Calculated properties

LAK on r²SCAN geometries gives an O atom (bonded to 1 In, 1 Ga and 1 Zn at 1.85 to 2.11 Å) in low-density a-InGaZnO4 (ρ = 5.24 g/cm³) (defect-free, quenched sample 2) (remark: such values missed their lab check; a learned potential made the glass) a nuclear quadrupole coupling constant C_Q of ¹⁷O of 6.18 MHz.